Simulation summary

Formula; Symmetry; Method; Result
In1 Lu1 S2; R-3m; HSE06; calculated bandgap energy 1.22 eV
Br6 Hf1 Pb1; R-3; r²SCAN+rVV10; formation enthalpy -1.35 eV/atom